Calculated properties

compound & case & method & remark & result \\
\hline
a-In–Ga–Zn–O with cation ratio In:Ga:Zn = 1:1:2 & O atom (bonded to 3 In and 1 Zn; 3.97 Å from the defect) at interstitial H (charge -1; as H on metal; nearest metals Ga at 1.7 Å, In at 1.9 Å, Zn at 2.8 Å, Zn at 2.9 Å and Zn at 3.2 Å) & r2SCAN & such values missed their lab check; a learned potential made the glass; usually not the lowest form at this charge & ¹⁷O C_Q -1.87 MHz; quadrupolar asymmetry parameter η_Q 0.81 \\
a-In–Ga–Zn–O with cation ratio In:Ga:Zn = 1:2:1 & O atom (bonded to 1 In, 1 Ga and 1 Zn; 3.09 Å from the defect) at an O vacancy with one H 2.4 Å away (charge -1; as H on metal; the missing O was bonded to 3 Ga; the metals nearest to the vacant site are Ga at 1.4 Å, Zn at 2.0 Å, Ga at 2.3 Å, Zn at 3.0 Å and Ga at 3.2 Å) & HSE06 on r²SCAN geometries & such values missed their lab check; a learned potential made the glass; metals trap two of the electrons, and in HSE06 such forms are almost never as stable as charge +1 & ¹⁷O C_Q 4.69 MHz \\
a-In–Ga–Zn–O with cation ratio In:Ga:Zn = 2:1:3 & O atom (bonded to 2 In and 2 Zn; 3.08 Å from the defect) at interstitial H (charge -1; as H on metal; nearest metals In at 1.9 Å, In at 2.0 Å, In at 3.0 Å, Zn at 3.5 Å and Zn at 3.6 Å) & LAK on r²SCAN geometries & such values missed their lab check; a learned potential made the glass; usually not the lowest form at this charge; includes a lasting rearrangement of the glass & ¹⁷O C_Q 2.66 MHz \\
amorphous ternary oxide containing gallium and zinc in a mole ratio of 5 to 1 & O atom (bonded to 3 Ga and 1 Zn; 3.06 Å from the defect) at an O vacancy with one H 3.9 Å away (charge -1; as H on metal; the missing O was bonded to 2 Ga and 2 Zn; the metals nearest to the vacant site are Ga at 1.4 Å, Ga at 1.7 Å, Ga at 2.1 Å, Ga at 3.0 Å and Ga at 3.6 Å) & LAK on r²SCAN geometries & such values missed their lab check; a learned potential made the glass; metals trap two of the electrons & ¹⁷O C_Q -1.88 MHz \\
amorphous ternary oxide containing indium and zinc in a mole ratio of 2 to 1 & O atom (bonded to 3 In and 1 Zn; 2.82 Å from the defect) at an O vacancy holding two H (charge 0; as two H on metals; the missing O was bonded to 4 In; nearest metals In at 1.7 Å, In at 2.4 Å, In at 2.4 Å, In at 2.8 Å and Zn at 3.7 Å) & LAK on r²SCAN geometries & such values missed their lab check; a learned potential made the glass; includes a lasting rearrangement of the glass; the sign means little, as η is near 1 & ¹⁷O C_Q 2.16 MHz \\
amorphous ternary oxide containing gallium and zinc in a mole ratio of 1 to 1 & O atom (bonded to 1 Ga and 2 Zn; 2.95 Å from the defect) at interstitial H (charge -1; as H on metal; nearest metals Zn at 1.6 Å, Zn at 1.6 Å, Ga at 2.7 Å, Ga at 3.0 Å and Ga at 3.4 Å) & r2SCAN & such values missed their lab check; a learned potential made the glass; usually not the lowest form at this charge; includes a lasting rearrangement of the glass & ¹⁷O C_Q 5.34 MHz; quadrupolar asymmetry parameter η_Q 0.38 \\
amorphous ternary oxide containing indium and gallium in a mole ratio of 1 to 1 & O atom (bonded to 3 In and 1 Ga at 1.99 to 2.26 Å) (the lower in coupling of 2 such), defect-free quenched configuration #6 & r2SCAN & such values missed their lab check; a learned potential made the glass & ¹⁷O C_Q -1.94 MHz; quadrupolar asymmetry parameter η_Q 0.30 \\
amorphous In2O3 & O atom (bonded to 3 In; to 4 In without the defect; 3.60 Å from the defect) at an O vacancy with one H 2.8 Å away (charge -1; as H on metal; the missing O was bonded to 4 In; the metals nearest to the vacant site are In at 1.8 Å, In at 2.1 Å, In at 2.1 Å, In at 2.6 Å and In at 3.7 Å) & r2SCAN & such values missed their lab check; a learned potential made the glass; it may ionize in a larger cell; metals trap two of the electrons, and in HSE06 such forms are almost never as stable as charge +1 & ¹⁷O C_Q 5.18 MHz; quadrupolar asymmetry parameter η_Q 0.56 \\
amorphous In-Ga-Zn oxide (In:Ga:Zn = 5:1:3) & O atom (bonded to 1 In, 1 Ga and 2 Zn at 1.86 to 2.16 Å), defect-free, quenched sample 5 & HSE06 on r²SCAN geometries & such values missed their lab check; a learned potential made the glass & ¹⁷O C_Q -2.11 MHz \\
a-In–Ga–Zn–O with cation ratio In:Ga:Zn = 4:1:1 & O atom (bonded to 3 In at 2.00 to 2.15 Å), defect-free quenched configuration #6 & r2SCAN & such values missed their lab check; a learned potential made the glass & ¹⁷O C_Q 5.65 MHz; quadrupolar asymmetry parameter η_Q 0.30 \\
amorphous Ga2O3 & O atom (bonded to 3 Ga at 1.86 to 1.95 Å) (the lower in coupling of 2 such), defect-free, quenched sample 6 & r2SCAN & such values missed their lab check; a learned potential made the glass & ¹⁷O C_Q 6.06 MHz; quadrupolar asymmetry parameter η_Q 0.53 \\
amorphous In-Ga-Zn oxide (In:Ga:Zn = 5:1:6) & O atom (bonded to 3 In at 2.06 to 2.12 Å), defect-free, quenched sample 7 & r2SCAN & such values missed their lab check; a learned potential made the glass & ¹⁷O C_Q 5.05 MHz; quadrupolar asymmetry parameter η_Q 0.29 \\
amorphous ternary oxide containing indium and zinc in a mole ratio of 5 to 1 & O atom (bonded to 4 In; 2.77 Å from the defect) at interstitial H (charge -1; as H on metal; nearest metals In at 1.9 Å, In at 2.0 Å, In at 2.9 Å, In at 3.1 Å and In at 3.3 Å) & LAK on r²SCAN geometries & such values missed their lab check; a learned potential made the glass; usually not the lowest form at this charge; includes a lasting rearrangement of the glass & ¹⁷O C_Q 2.61 MHz \\
amorphous ternary oxide containing indium and gallium in a mole ratio of 1 to 2 & O atom (neighbours Ga at 1.82 Å (which has 5 O), Ga at 1.85 Å (4 O), In at 2.09 Å (6 O); 3.66 Å from the defect) at interstitial H (charge -1; as H on metal; nearest metals Ga at 1.5 Å, Ga at 1.9 Å, Ga at 2.8 Å, In at 3.0 Å and Ga at 3.1 Å) & LAK on r²SCAN geometries & such values missed their lab check; a learned potential made the glass; usually not the lowest form at this charge & ¹⁷O C_Q 4.38 MHz; quadrupolar asymmetry parameter η_Q 0.41 \\
amorphous ternary oxide containing indium and zinc in a mole ratio of 1 to 1 & O atom (bonded to 2 In and 2 Zn; 3.25 Å from the defect) at interstitial H (charge -1; as a hydroxyl; nearest metals Zn at 2.4 Å, Zn at 2.5 Å, Zn at 2.8 Å, Zn at 2.8 Å and Zn at 2.8 Å) & HSE06 on r²SCAN geometries & such values missed their lab check; a learned potential made the glass; it may ionize in a larger cell; metals trap two of the electrons, and in HSE06 such forms are almost never as stable as charge +1 & ¹⁷O C_Q 2.56 MHz \\
amorphous ternary oxide containing gallium and zinc in a mole ratio of 2 to 1 & O atom (bonded to 2 Ga and 1 Zn; to 2 Ga without the defect; 3.54 Å from the defect) at interstitial H (charge -1; as H on metal; nearest metals Ga at 1.6 Å, Zn at 2.1 Å, Ga at 2.3 Å, Ga at 2.9 Å and Ga at 3.1 Å) & r2SCAN & such values missed their lab check; a learned potential made the glass; usually not the lowest form at this charge; includes a lasting rearrangement of the glass & ¹⁷O C_Q 3.52 MHz; quadrupolar asymmetry parameter η_Q 0.63 \\